Calculated properties

zinc gallium aluminum selenide ZnGaAlSe4 in No. 82
functional: DFT-r2SCAN
root-mean-square displacement of zinc along the c axis at 298 K: 0.115 angstrom
298 K rms displacement ⟨u_⊥c²⟩^(1/2) of zinc atoms: 0.110 angstrom
root-mean-square displacement of gallium along the c axis at 298 K: 0.093 angstrom
298 K rms displacement ⟨u_⊥c²⟩^(1/2) of gallium atoms: 0.105 angstrom
root-mean-square displacement of aluminum along the c axis at 298 K: 0.098 angstrom
298 K rms displacement ⟨u_⊥c²⟩^(1/2) of aluminum atoms: 0.096 angstrom

FeLiO6Si2 in No. 14
functional: r2SCAN+U
u_rms(Si) along a at 298 K: 0.061 angstrom
r.m.s. amplitude of vibration of silicon parallel to the b axis at 298 K: 0.069 angstrom
root-mean-square displacement of silicon along the c axis at 298 K: 0.061 angstrom
u_rms(O) along a at 298 K: 0.080 angstrom
r.m.s. amplitude of vibration of oxygen parallel to the b axis at 298 K: 0.091 angstrom
root-mean-square displacement of oxygen along the c axis at 298 K: 0.081 angstrom

magnesium aluminum chromium sulfide MgAlCrS4 in No. 74
functional: DFT-r2SCAN
u_rms(Mg) along a at 298 K: 0.091 angstrom
r.m.s. amplitude of vibration of magnesium parallel to the b axis at 298 K: 0.091 angstrom
root-mean-square displacement of magnesium along the c axis at 298 K: 0.090 angstrom
u_rms(Al) along a at 298 K: 0.083 angstrom
r.m.s. amplitude of vibration of aluminum parallel to the b axis at 298 K: 0.092 angstrom
root-mean-square displacement of aluminum along the c axis at 298 K: 0.087 angstrom

P3-NaS2V
functional: DFT-r2SCAN
root-mean-square displacement of sodium along the c axis at 298 K: 0.114 angstrom
298 K rms displacement ⟨u_⊥c²⟩^(1/2) of sodium atoms: 0.128 angstrom
root-mean-square displacement of vanadium along the c axis at 298 K: 0.087 angstrom
298 K rms displacement ⟨u_⊥c²⟩^(1/2) of vanadium atoms: 0.093 angstrom
root-mean-square displacement of sulfur along the c axis at 298 K: 0.086 angstrom
298 K rms displacement ⟨u_⊥c²⟩^(1/2) of sulfur atoms: 0.089 angstrom

calcium zirconium fluoride Ca5Zr3F22 in No. 18
functional: DFT-r2SCAN
u_rms(Ca) along a at 298 K: 0.091 angstrom
r.m.s. amplitude of vibration of calcium parallel to the b axis at 298 K: 0.087 angstrom
root-mean-square displacement of calcium along the c axis at 298 K: 0.096 angstrom
u_rms(Zr) along a at 298 K: 0.064 angstrom
r.m.s. amplitude of vibration of zirconium parallel to the b axis at 298 K: 0.068 angstrom
root-mean-square displacement of zirconium along the c axis at 298 K: 0.070 angstrom

calcium molybdenum oxide CaMoO4 in No. 141
functional: DFT-r2SCAN
root-mean-square displacement of calcium along the c axis at 298 K: 0.089 angstrom
298 K rms displacement ⟨u_⊥c²⟩^(1/2) of calcium atoms: 0.095 angstrom
root-mean-square displacement of molybdenum along the c axis at 298 K: 0.076 angstrom
298 K rms displacement ⟨u_⊥c²⟩^(1/2) of molybdenum atoms: 0.087 angstrom
root-mean-square displacement of oxygen along the c axis at 298 K: 0.118 angstrom
298 K rms displacement ⟨u_⊥c²⟩^(1/2) of oxygen atoms: 0.126 angstrom

LaCrSeO6 in P-31c
functional: r2SCAN+U
root-mean-square displacement of lanthanum along the c axis at 298 K: 0.063 angstrom
298 K rms displacement ⟨u_⊥c²⟩^(1/2) of lanthanum atoms: 0.084 angstrom
root-mean-square displacement of chromium along the c axis at 298 K: 0.074 angstrom
298 K rms displacement ⟨u_⊥c²⟩^(1/2) of chromium atoms: 0.059 angstrom
root-mean-square displacement of selenium along the c axis at 298 K: 0.065 angstrom
298 K rms displacement ⟨u_⊥c²⟩^(1/2) of selenium atoms: 0.058 angstrom

Se3Sr4Te in No. 13
functional: r2SCAN+rVV10
u_rms(Se) along a at 298 K: 0.099 angstrom
r.m.s. amplitude of vibration of selenium parallel to the b axis at 298 K: 0.099 angstrom
root-mean-square displacement of selenium along the c axis at 298 K: 0.099 angstrom

beryllium phosphide BeP2 in No. 15
functional: DFT-r2SCAN
u_rms(Be) along a at 298 K: 0.081 angstrom
r.m.s. amplitude of vibration of beryllium parallel to the b axis at 298 K: 0.082 angstrom
root-mean-square displacement of beryllium along the c axis at 298 K: 0.081 angstrom
u_rms(P) along a at 298 K: 0.070 angstrom
r.m.s. amplitude of vibration of phosphorus parallel to the b axis at 298 K: 0.070 angstrom
root-mean-square displacement of phosphorus along the c axis at 298 K: 0.070 angstrom

lanthanum yttrium vanadium oxide LaY3V4O16 in No. 21
functional: DFT-r2SCAN
u_rms(La) along a at 298 K: 0.060 angstrom
r.m.s. amplitude of vibration of lanthanum parallel to the b axis at 298 K: 0.075 angstrom
root-mean-square displacement of lanthanum along the c axis at 298 K: 0.073 angstrom
u_rms(Y) along a at 298 K: 0.067 angstrom
r.m.s. amplitude of vibration of yttrium parallel to the b axis at 298 K: 0.073 angstrom
root-mean-square displacement of yttrium along the c axis at 298 K: 0.074 angstrom

calcium nickel platinum oxide Ca2NiPtO6 in No. 14
functional: r2SCAN+U
u_rms(Pt) along a at 298 K: 0.063 angstrom
r.m.s. amplitude of vibration of platinum parallel to the b axis at 298 K: 0.061 angstrom
root-mean-square displacement of platinum along the c axis at 298 K: 0.062 angstrom
u_rms(O) along a at 298 K: 0.087 angstrom
r.m.s. amplitude of vibration of oxygen parallel to the b axis at 298 K: 0.087 angstrom
root-mean-square displacement of oxygen along the c axis at 298 K: 0.088 angstrom

CuNd2O14S2Te2 in No. 2
functional: DFT-r2SCAN
u_rms(Te) along a at 298 K: 0.076 angstrom
r.m.s. amplitude of vibration of tellurium parallel to the b axis at 298 K: 0.088 angstrom
root-mean-square displacement of tellurium along the c axis at 298 K: 0.083 angstrom
u_rms(S) along a at 298 K: 0.093 angstrom
r.m.s. amplitude of vibration of sulfur parallel to the b axis at 298 K: 0.083 angstrom
root-mean-square displacement of sulfur along the c axis at 298 K: 0.086 angstrom